First-principles data

crystal, symmetry, system, theory, remark, electron work function [eV]
orthorhombic FeNiB2(0 1 0) surface, "Amm2, No. 38", slab thickness = 8.6 Å, GGA-PBEsol, -, 4.8
IrGe, -, "(001)-oriented film, ~9 Å thick, outermost Ge replaced by Ga", GGA-PBEsol, -, 4.5
3R-NbS2, R3m, "sheet, 4 layers", LDA, -, 6.4
Ti2CN, Pmmn, "(001) surface, 12.0 Å film", GGA-PBE, -, 3.8
NiSi, -, "(001) film, about 14 Å thick", PBE+rVV10L, -, 4.5
tetragonal RuFe2Ni(1 1 0) surface, "P4/mmm, No. 123", slab thickness = 6.3 Å, GGA-PBE, -, 4.8
rhombohedral GeGaSbTe4, "R3m, No. 160", "free-standing 2D crystal, 1 monolayer", rVV10, doubtful, 5.0
monoclinic HfNiGeSi(0 1 0) surface, "P21/m, No. 11", slab thickness = 7.3 Å, r²SCAN, -, 4.5
AlCu, R-3m, "(10-10) surface, 4.8 Å film", revPBE, -, 4.1
rhombohedral TiHfCN(11-20) surface, "R3m, No. 160", slab thickness = 6.3 Å, vdW-DF-cx, -, 3.1
BiSbSeTe2, -, "substitutional Zn on the Bi site (ZnBi) in a sheet, on 1 of 4 sublattice sites", GGA-PBE, doubtful, 5.2
CaMgSi, -, "(010) film, about 9 Å thick, with Na for the outermost Mg", GGA-PBEsol, -, 2.9
Au2AgSn, P-6m2, "(11-20) surface, 8.3 Å film", PBEsol+D3(BJ), -, 4.4
tetragonal RuGa3(1 0 0) surface, "P42/mnm, No. 136", slab thickness = 6.4 Å, LDA, -, 4.4
AuAg2, P-3m1, "(0001) surface, 7.2 Å film", r²SCAN, -, 4.6
tetragonal TiCo2Al2(1 1 0) surface, "I4mm, No. 107", slab thickness = 4.0 Å, GGA-PBEsol, -, 4.5